DFT results

| compound | case | functional | remark | Bader charge of Ne [e] | largest displacement of an atom of the glass [Å] | strain energy of the glass [eV] |
|---|---|---|---|---|---|---|
| vitreous MgSiO₃ | one Ne atom, most stable site in a single supercell, center 2.62 Å from the nearest unperturbed host atom, shortest guest–host distance d(Ne–O) = 2.71 Å, static | r2SCAN+rVV10 | a learned potential made the glass | -0.03 | 0.09 | 0.01 |